rhombohedral Tm3O4F (space group R-3m), (0001) facet by DFT-r2SCAN (remark: 4f levels left out) -> ionization energy 6.65 eV
cubic Hf3MgCN3 (space group Pm-3m) by r²SCAN, from the optical spectrum -> plasma energy of the free electrons 4.89 eV